First-principles data

compound	space group	case	method	remark	defect formation energy [eV]
tetragonal BaGe2P2	P42mc, no. 105	neutral Ge-site vacancy (VGe), Wyckoff 4e, x = 0.17, y = 0.5, z = 0.62, germanium-rich growth conditions	r²SCAN	ends as P on Ge's site beside a vacancy of P	1.5
tetragonal V3B2	P4/mbm, no. 127	neutral B-site vacancy (v_B), in the boron-rich limit	r²SCAN	-	3.6